Computed values

- Y₂ZrO₅ (Cmc2₁), keeping the Bi₂ZrO₅ lattice: PBEsol static permittivity 13.1
- Pt₂CuIn (Cmmm): r²SCAN bulk modulus 186 GPa